Task: estimate the PBEsol result for Cd₄Co [No. 87] (under biaxial strain of +0.75% in the (001) plane) (remark: without LO-TO splitting).
Answer: maximum zone-center phonon frequency (no LO-TO splitting) 205 cm⁻¹

Q: What does PBEsol give for Ta₄Nb₃Ti [No. 123] (remark: without LO-TO splitting)?
A: The maximum zone-center phonon frequency (no LO-TO splitting) is 214 cm⁻¹.